First-principles data

| Formula | Space group | Case | Functional | Net spin on the atom (in its Voronoi cell) [electrons] | Net s spin on the atom (in its PAW sphere) [electrons] | Net p spin on the atom (in its PAW sphere) [electrons] | Net d spin on the atom (in its PAW sphere) [electrons] |
|---|---|---|---|---|---|---|---|
| diamond cubic Si | Fd-3m, #227 | arsenic–vacancy pair (As(Si)–Vac(Si)), charge 0, spin 1/2, about Cs symmetry, nucleus: Si with 3 Si at 2.36 to 2.49 Å, 3.66 Å from the atom with the most spin, mean of 2 alike | HSE06 | 0.025 | 0.003 | 0.003 | 0.002 |